Within r2SCAN+rVV10, ZrCl4 on clean β-Ga2O3(010) (coverage 0.73 per nm², intact) (remark: the surface is metastable, as it has a lower form; at best metastable, as a reacted form is lower in r2SCAN+rVV10; a bond of the surface opens) is found to have a shortest Cl-Ga bond length between adsorbate and surface of 2.26 angstrom, a shortest Zr-O bond length between adsorbate and surface of 2.08 angstrom and a largest Δr(Zr–Cl) upon adsorption of 0.396 angstrom.
Within r2SCAN+rVV10, AlMe2Cl adsorbate on pristine GaN(10-10) (coverage 1.01 per nm², intact) (remark: at best metastable, as a reacted form is lower in r2SCAN+rVV10) is found to have a shortest Cl-Ga bond length between adsorbate and surface of 2.31 angstrom, a shortest Al-N bond length between adsorbate and surface of 1.91 angstrom, a largest Δr(Al–Cl) upon adsorption of 0.293 angstrom, a largest Δr(Al–C) upon adsorption of 0.023 angstrom and a largest Δr(C–H) upon adsorption of 0.011 angstrom.
Within r2SCAN+rVV10, trimethylchlorosilane adsorbed on clean GaAs(110) (coverage 0.74 per nm², intact) is found to have a shortest Cl-Ga bond length between adsorbate and surface of 2.66 angstrom and a largest Δr(Si–Cl) upon adsorption of 0.053 angstrom.